According to an optimally tuned hybrid (PBE-based, with a spin-orbit correction), wolframite-type O4ScTa has an offset of the lowest direct gap above the band gap, calculated with the optimally tuned hybrid of 0.00 eV.
According to an optimally tuned hybrid (PBE-based, with a spin-orbit correction), tetragonal CuLaOSe in P4/nmm has an offset of the lowest direct gap above the band gap, calculated with the optimally tuned hybrid of 0.00 eV.
According to an optimally tuned hybrid (PBE-based, with a spin-orbit correction), sodalite-type Al6Cd4O12Te has an offset of the lowest direct gap above the band gap, calculated with the optimally tuned hybrid of 0.00 eV.